Computed values

[LDA on r2SCAN+rVV10 geometries] a free-standing (001) film of 5 cation layers cut from non-polar orthorhombic (Pbcn) ZrO2, indexed on a 5.0 × 5.6 × 5.2 Å cell, bare (remark: not checked against measurements): ΔE_bulk of the parent phase relative to the m-phase (P21/c) = 198.1 meV per cation
[r2SCAN+rVV10] unsupported r-HfO2(111) film (R3, 4 cation layers), orientation given for a 5.1 × 5.1 × 5.1 Å bulk cell, uncapped, face labels follow the film's initial, as-cut polarization (remark: not checked against measurements): ΔE_bulk of the parent phase relative to the m-phase (P21/c) = 189.1 meV per cation
[PBEsol on r2SCAN+rVV10 geometries] free-standing (101) slab of polar orthorhombic (Pca21) Hf0.5Zr0.5O2 with 8 cation layers, spontaneous polarization along c, Hf and Zr on alternating atomic planes, 2:1 F-for-O exchange, 2 O replaced per 37 Å² of each surface (remark: not checked against measurements): ΔE_bulk of the parent phase relative to the m-phase (P21/c) = 55.2 meV per cation